Simulation summary

Q: What does HSE06 give for orthorhombic intermetallic ZrPd3Au2 (space group Cmmm, No. 65) (remark: without LO-TO splitting)?
A: The highest zone-center phonon frequency is 194 cm-1.

Task: estimate the r2SCAN result for hexagonal Hg3SeTe2 (space group P63mc, No. 186).
Answer: lowest optical phonon at the zone centre (negative if imaginary) 14.06 cm⁻¹

Task: estimate the LDA result for tetragonal intermetallic AlW4 (space group I4/m, No. 87).
Answer: density of states within about 0.2 eV of the Fermi level 0.499 states/eV per atom

Q: What does PBEsol give for K2PdO2 (space group Cmc21)?
A: The static dielectric constant is 8.8.